When Ba2ZnBiAs in No. 11 is calculated with r²SCAN+rVV10, the me* is 0.38 m₀. When RbBaCl3 in R3c is calculated with r²SCAN+rVV10, the me* is 0.49 m₀. We ran r2SCAN on SrAg2TeO6 in No. 14 and found that its me* is 2.10 m₀. When TlV5S8 in Cm is calculated with r2SCAN, the me* is 5.70 m₀. When C12H18O5 in P-1 is calculated with r²SCAN+rVV10, the me* is 8.70 m₀. When MgHPO3·6H2O in R3 is calculated with r²SCAN+rVV10, the me* is 0.77 m₀. When Ag(VO)2(PO4)2 in No. 14 is calculated with r²SCAN+U, the me* is 18.00 m₀. When Cs2ZnHfS4 in No. 70 is calculated with r²SCAN+rVV10, the me* is 1.20 m₀. We ran r2SCAN on Li8Sb2Te in Immm and found that its me* is 0.39 m₀. When LiTlZnSe2 in No. 12 is calculated with r2SCAN, the me* is 0.33 m₀. We ran r2SCAN on CsRbPdF6 in No. 156 and found that its me* is 9.50 m₀. When Sr3Al2P4 in No. 58 is calculated with r²SCAN+rVV10, the me* is 0.35 m₀. We ran r²SCAN+rVV10 on K3Nd3P4S16 in No. 15 and found that its me* is 4.00 m₀. We ran r²SCAN+rVV10 on Pb2GeI6 in No. 166 and found that its me* is 0.43 m₀. We ran r²SCAN+rVV10 on C11H9NO4 in No. 4 and found that its me* is 14.00 m₀. We ran r2SCAN on KNi2Se3 in R-3m and found that its me* is 0.38 m₀. We ran r²SCAN+rVV10 on C6H7IO3 in P21 and found that its me* is 3.20 m₀. When K4CeAc3S8 in No. 166 is calculated with r²SCAN+rVV10, the me* is 15.00 m₀. When LuBiCd2O6 in No. 148 is calculated with r2SCAN, the me* is 0.24 m₀. When indium monoselenide (InSe) in No. 58 is calculated with r²SCAN+rVV10, the me* is 0.21 m₀. In experiments on InSe (phase not stated), the electron mass is 0.143 m_e. When LiMnV(PO4)2F2 in No. 1 is calculated with r²SCAN+U, the me* is 1.80 m₀. We ran r2SCAN on NaH5P2O6 in No. 9 and found that its me* is 1.20 m₀. When ordered LaIn0.5Ga0.5O3 in No. 14 is calculated with r2SCAN, the me* is 0.52 m₀. When BaIr2P2 in No. 154 is calculated with r2SCAN, the me* is 0.51 m₀.